Simulation summary

With r2SCAN, we obtain for a cubic perovskite SrTiO₃(211) slab (remark: may be polar) a surface energy σ of 2.6 J/m^2.

Calculations on a KC₂PO₄N₄H₆(011) slab [Fdd2] with r2SCAN yield a surface energy σ of 0.3 J/m^2.

With r2SCAN, we obtain for a Zn₆PdO₈(210) slab [Fm3̄m] (remark: may be polar) a surface energy σ of 1.4 J/m^2.

With r2SCAN, we obtain for a Ni₂Pb₃Bi₄(012) slab [Pmn2₁] (no spin) a surface energy σ of 0.2 J/m^2.